gaseous Ti(OtBu)2, name: bis(tert-butoxo)titanium; ωB97M-V without VV10//ωB97X-D3(BJ) (remark: not checked against measurements); rotationally averaged electronic polarisability in the static limit: 23.8 Å^3
gaseous GeCl3(NSi2H6), name: trichloro(disilylamino)germane; ωB97M-V without VV10//ωB97X-D3(BJ) (remark: not checked against measurements); rotationally averaged electronic polarisability in the static limit: 18.9 Å^3
gaseous NiCl2(OH2), name: aquadichloronickel; ωB97M-V without VV10//ωB97X-D3(BJ) (remark: not checked against measurements); rotationally averaged electronic polarisability in the static limit: 9.52 Å^3
gaseous TaH2Cl3, name: trichlorodihydridotantalum; ωB97M-V without VV10//ωB97X-D3(BJ) (remark: not checked against measurements); rotationally averaged electronic polarisability in the static limit: 13.2 Å^3
gaseous Zn(OH), name: hydroxozinc; ωB97M-V without VV10//ωB97X-D3(BJ) (remark: not checked against measurements); rotationally averaged electronic polarisability in the static limit: 5.95 Å^3
gaseous MoH3, name: molybdenum trihydride; ωB97M-V without VV10//ωB97X-D3(BJ) (remark: not checked against measurements); rotationally averaged electronic polarisability in the static limit: 7.57 Å^3
gaseous GaMe2Et, name: ethyldimethylgallium; ωB97M-V without VV10//ωB97X-D3(BJ) (remark: not checked against measurements); rotationally averaged electronic polarisability in the static limit: 12.1 Å^3
gaseous GaH3(C2H4), name: (ethylene)trihydridogallium; ωB97M-V without VV10//ωB97X-D3(BJ) (remark: not checked against measurements); rotationally averaged electronic polarisability in the static limit: 9.12 Å^3
gaseous HfF4(NHMe2), name: (dimethylamine)tetrafluorohafnium; ωB97M-V without VV10//ωB97X-D3(BJ) (remark: not checked against measurements); rotationally averaged electronic polarisability in the static limit: 10.4 Å^3
gaseous AsH2(NMe2), name: (dimethylamino)arsine; ωB97M-V without VV10//ωB97X-D3(BJ) (remark: not checked against measurements); rotationally averaged electronic polarisability in the static limit: 10.2 Å^3
gaseous ZrO, name: zirconium monoxide; ωB97M-V without VV10//ωB97X-D3(BJ) (remark: not checked against measurements; a ground state's spin is unsure; spin-contaminated); rotationally averaged electronic polarisability in the static limit: 14.7 Å^3
gaseous AlMe2(NH2), name: amidodimethylaluminium; ωB97M-V without VV10//ωB97X-D3(BJ) (remark: not checked against measurements); rotationally averaged electronic polarisability in the static limit: 9.21 Å^3
gaseous AsI2, name: arsenic diiodide; ωB97M-V without VV10//ωB97X-D3(BJ) (remark: not checked against measurements); rotationally averaged electronic polarisability in the static limit: 15.6 Å^3
gaseous GaMe(NHMe), name: methyl(methylamido)gallium; ωB97M-V without VV10//ωB97X-D3(BJ) (remark: not checked against measurements); rotationally averaged electronic polarisability in the static limit: 10.8 Å^3
gaseous OsF3, name: osmium trifluoride; ωB97M-V without VV10//ωB97X-D3(BJ) (remark: not checked against measurements); rotationally averaged electronic polarisability in the static limit: 5.76 Å^3
gaseous RhO(OH), name: hydroxooxorhodium; ωB97M-V without VV10//ωB97X-D3(BJ) (remark: not checked against measurements); rotationally averaged electronic polarisability in the static limit: 6.45 Å^3
gaseous SeCl(NH2), name: amidochloroselenium; ωB97M-V without VV10//ωB97X-D3(BJ) (remark: not checked against measurements); rotationally averaged electronic polarisability in the static limit: 8.04 Å^3
gaseous SnH(OH)3, name: hydridotrihydroxotin; ωB97M-V without VV10//ωB97X-D3(BJ) (remark: not checked against measurements); rotationally averaged electronic polarisability in the static limit: 7.43 Å^3
gaseous AuCl(PF3), name: chloro(trifluorophosphine)gold; ωB97M-V without VV10//ωB97X-D3(BJ) (remark: not checked against measurements); rotationally averaged electronic polarisability in the static limit: 10.5 Å^3
gaseous SiF(NH3), name: amminefluorosilicon; ωB97M-V without VV10//ωB97X-D3(BJ) (remark: not checked against measurements); rotationally averaged electronic polarisability in the static limit: 8.59 Å^3
gaseous Si(tBu)Cl2, name: (tert-butyl)dichlorosilicon; ωB97M-V without VV10//ωB97X-D3(BJ) (remark: not checked against measurements); rotationally averaged electronic polarisability in the static limit: 15.9 Å^3
gaseous ZnEt(tBu), name: (tert-butyl)(ethyl)zinc; ωB97M-V without VV10//ωB97X-D3(BJ) (remark: not checked against measurements); rotationally averaged electronic polarisability in the static limit: 15.6 Å^3
gaseous AlMe(OSiMe3), name: methyl(trimethylsiloxo)aluminium; ωB97M-V without VV10//ωB97X-D3(BJ) (remark: not checked against measurements); rotationally averaged electronic polarisability in the static limit: 17.6 Å^3
gaseous SiH(OEt), name: ethoxohydridosilicon; ωB97M-V without VV10//ωB97X-D3(BJ) (remark: not checked against measurements); rotationally averaged electronic polarisability in the static limit: 9.27 Å^3